Calculated properties

DFT-LDA run on Be4IrIn (space group F-43m, no. 216) finished: formation enthalpy = -0.25 eV atom⁻¹
HSE06 hybrid DFT run on Cd2SePo (space group I-42d) finished: formation enthalpy = -0.58 eV atom⁻¹
HSE06 hybrid DFT run on TiMo2TaSi4 (space group Pmm2) finished: formation enthalpy = -0.34 eV atom⁻¹
rVV10 run on Zr3SSe5 (space group P3m1, no. 156) finished: formation enthalpy = -1.38 eV atom⁻¹
MACE-MPA-0 (machine-learned potential) run on CaRu2S4O2 (space group C2, no. 5) finished: formation enthalpy = -0.82 eV atom⁻¹
r2SCAN+rVV10 run on HfZrTiSe6 (space group P312, no. 149) finished: formation enthalpy = -1.46 eV atom⁻¹
HSE06 hybrid DFT run on LiGaH (space group R-3m, no. 166) (remark: doubtful: it includes the strain energy of another functional's geometry) finished: formation enthalpy = -0.23 eV atom⁻¹
DFT-LDA run on MgCd2Se3 (space group P3m1, no. 156) finished: formation enthalpy = -0.76 eV atom⁻¹
PET-OMat-S (machine-learned potential) run on CuMgBi (space group C2/m, no. 12) finished: formation enthalpy = 0.03 eV atom⁻¹
MACE-MPA-0 (machine-learned potential) run on Fe2Pd (space group Cmmm, no. 65) finished: formation enthalpy = 0.03 eV atom⁻¹
PET-OMAD-S (machine-learned potential) run on Si2CSn (space group Fmm2) finished: formation enthalpy = 0.40 eV atom⁻¹
r2SCAN+D3(BJ)-ATM run on Cs2TlPO4 (space group Imm2, no. 44) finished: formation enthalpy = -2.14 eV atom⁻¹
PET-OMat-S (machine-learned potential) run on ordered Ba0.5Sr0.5In0.5Ga0.5Al (space group Imm2, no. 44) finished: formation enthalpy = -0.36 eV atom⁻¹
MACE-MPA-0 (machine-learned potential) run on ordered BaRhSi1.5Ge1.5 (space group C2, no. 5) finished: formation enthalpy = -0.55 eV atom⁻¹
r2SCAN meta-GGA run on ordered In1.5Ga0.5Se3 (space group R3, no. 146) finished: formation enthalpy = -0.60 eV atom⁻¹
r2SCAN meta-GGA run on CaZrZnGa (space group F-43m, no. 216) finished: formation enthalpy = -0.24 eV atom⁻¹
r2SCAN+rVV10+SOC run on ZrSn2Se4Te2 (space group P3m1, no. 156) finished: formation enthalpy = -0.67 eV atom⁻¹
r2SCAN meta-GGA run on GaB3P3Sb (space group Cm, no. 8) finished: formation enthalpy = -0.15 eV atom⁻¹
r2SCAN+rVV10 run on Cu2MnGeS4 (space group I-4, no. 82) finished: formation enthalpy = -0.66 eV atom⁻¹
r2SCAN meta-GGA run on ZrTi5C6 (space group P-3m1, no. 164) finished: formation enthalpy = -1.01 eV atom⁻¹
rSCAN run on Ti2Sn (space group I4/mmm, no. 139) (remark: doubtful: it includes the strain energy of another functional's geometry) finished: formation enthalpy = -0.34 eV atom⁻¹
r2SCAN meta-GGA run on Nb3Ru (space group Fm-3m, no. 225) finished: formation enthalpy = -0.24 eV atom⁻¹
MS-PBEl run on YScCS (space group R3m, no. 160) finished: formation enthalpy = -1.36 eV atom⁻¹
vdW-DF run on NaK2I3 (space group P-3m1, no. 164) finished: formation enthalpy = -1.86 eV atom⁻¹